DFT results

a (001)-oriented monoclinic MoRu$_{6}$ surface (space group #12) (11.9 Å thick film) was studied in r2SCAN+SOC, where its surface energy γ equals 3.02 J/m^2.
monoclinic Tc$_{2}$P$_{3}$ (space group #12) was studied in vdW-DF2 (remark: doubtful: it includes the strain energy of another functional's geometry), where its enthalpy of formation equals -0.26 eV per atom.
A neutral vacancy on the selenium sublattice (next to 3 Cr and 1 Zn) in rhombohedral Zn$_{2}$Cr$_{3}$GaSe$_{8}$ (space group #166) (pure-element reservoirs, 28-atom supercell) was studied in DFT (LDA) (remark: not the ground state; doubtful: it includes the strain energy of another functional's geometry), where its defect formation enthalpy ΔH$_{f}$ equals 2.90 eV.
Within DFT-r2SCAN, a neutral Mg vacancy (14-fold site) in Ba3SrMg4 (space group P4/mmm) (32-atom cell) is found to have a DOS near E$_{F}$ (about ±0.4 eV) of 0.961 states/eV per atom.
Platinum replacing manganese in monoclinic H$_{2}$MnPCO$_{6}$ (space group #12) (substituted fraction x = 1/4) was studied in HSE03, where its computed widest gap in the density of states around E$_{F}$ equals 2.848 eV, its computed HOMO-LUMO gap equals 2.848 eV, its total spin moment m$_{s}$ of the cell equals 17 Bohr magnetons and its largest local magnetic moment (spin contribution) equals 4.501 Bohr magnetons.
Within DFT-r2SCAN, a (001)-oriented orthorhombic NiCu$_{3}$ surface (space group #59) (4.3 Å thick film) is found to have a mean nearest-neighbour (NN) spacing of 2.424 Å, an extent of the slab's atomic coordinates along the surface normal of 2.599 Å and a closest atom–atom distance of 2.411 Å.
The (101) surface of Sc3CoCu2 (space group P4/mmm) (9.0 Å film) was studied in PBEsol+DMFT, where its max. long-lived d moment (PM state) equals 0.234 Bohr magnetons, its largest instantaneous d-shell moment m$_{inst}$ equals 1.437 Bohr magnetons and its quasiparticle mass enhancement equals 1.082.
Within rVV10, a sheet of TaSn4S5Se5 (space group Cm) (2 layers) (remark: doubtful) is found to have a workfunction of 5.60 eV.
Within DFT-PBEsol, a slab cut parallel to the (110) plane of MgSc$_{2}$Ir (~9 Å thick, indexed on the ordered crystal's axes) is found to have a unit cell dimension a of 4.390 Å, a unit-cell edge length b of 8.279 Å, a mean nearest-neighbour (NN) spacing of 2.746 Å and a geometric thickness (center to center of the outermost atoms) of 6.974 Å.
Within r2SCAN+SOC, orthorhombic Hf$_{3}$Nb$_{6}$Al$_{5}$Hg (space group #26) (pair in the far arrangement) is found to have a DOS near E$_{F}$ (about ±0.4 eV) of 0.709 states/eV per atom.
A neutral vacancy on the phosphorus sublattice in NaCl-type scandium phosphide (32-site supercell) was studied in DFT (LDA), where its DOS near E$_{F}$ (about ±0.4 eV) equals 0.252 states/eV per atom.
Boron replacing silicon in scheelite-type zirconium silicate (substituted fraction x = 1/10) was studied in DFT-r2SCAN, where its substitution energy E$_{sub}$ equals 4.62 eV.
a (100)-oriented orthorhombic Sc$_{3}$NiC$_{4}$ surface (space group #71) (3.4 Å thick film) was studied in MACE-MPA-0 (machine-learned potential), where its surface energy γ equals 1.67 J/m^2.
Measurements on ZnO (F-43m) find a band gap of 3.27 eV (zinc blende). ZnO (space group F-43m) was studied in DD-r2SCANH, where its computed widest gap in the density of states around E$_{F}$ equals 2.452 eV and its computed HOMO-LUMO gap equals 2.452 eV.
Titanium replacing iron in monoclinic ferric arsenate (substituted fraction x = 1/8) was studied in DFT-r2SCAN (remark: not the ground state), where its unit cell dimension a equals 5.041 Å, its unit-cell edge length b equals 8.148 Å, its lattice parameter c equals 7.995 Å, its average of the 5 shortest interatomic distances from the doping site equals 1.907 Å and its volumetric strain based on volume per atom equals 0.298 %.
Within DFT-PBEsol, cubic Ni$_{3}$PdAl$_{4}$Pb$_{4}$ (space group #215) is found to have a computed bandgap of 0.00 eV.
Within DFT-HSE06, a (001)-oriented orthorhombic LaRhIn$_{2}$ surface (space group #63) (11.9 Å thick film) (remark: doubtful: it includes the strain energy of another functional's geometry) is found to have a surface energy γ of 1.21 J/m^2.
Within DFT-r2SCAN, neutral bismuth on the palladium site (site 5 of 5) in tetragonal Pd$_{14}$AuBi (space group #123) (32-site supercell) is found to have a DOS near E$_{F}$ (about ±0.4 eV) of 1.104 states/eV per atom.
Within DFT-r2SCAN, a (11$\bar{2}$0)-oriented rhombohedral KRhSe$_{2}$ surface (space group #166) (3.9 Å thick film) is found to have a workfunction of 3.28 eV.
Within DFT-r2SCAN, selenium replacing sulfur in orthorhombic KInS (space group #63) (substituted fraction x = 1/12) is found to have a substitution energy E$_{sub}$ of 0.17 eV.
Within DFT-HSE06, a (110)-oriented epsilon-dititanium nitride surface (10.4 Å thick film) is found to have a DOS near E$_{F}$ (about ±0.2 eV) of 0.425 states/eV per atom.
a (11$\bar{2}$0)-oriented rhombohedral FrKCl$_{2}$ surface (space group #166) (4.7 Å thick film) was studied in DFT-HSE06, where its E$_{vac}$ − E$_{VBM}$ equals 6.71 eV.
Zirconium replacing chromium in MoSi2-type Cr$_{2}$Al (substituted fraction x = 1/18) was studied in vdW-DF-cx (remark: doubtful: it includes the strain energy of another functional's geometry), where its substitution energy E$_{sub}$ equals 1.37 eV.
rhombohedral Fe$_{3}$Co$_{8}$Ga$_{5}$ (space group #166) was studied in DFT-PBEsol, where its DOS near E$_{F}$ (about ±0.4 eV) equals 0.524 states/eV per atom, its spin polarization P close to the Fermi level equals -2.75 % and its largest local magnetic moment (spin contribution) equals 2.764 Bohr magnetons.